DFT results

Crystal; Case; Functional; Ru–O(carboxyl) distance [angstrom]; Bond length from Ru to the ligand's alcohol OH [angstrom]; Shortest Ru–O(water) distance [angstrom]; Ru–H2O bond length (max) [angstrom]
[Ru(C6H5O7)(H2O)3]- in aqueous media; "octahedral, singlet, ligand bound by 1 alcohol OH and 2 carboxyl O, protonated at coordinated alcohol O; ligand, in any protonation state: citrate"; B3LYP-D4/C-PCM with no outer waters; 2.073; 2.084; 2.165; 2.175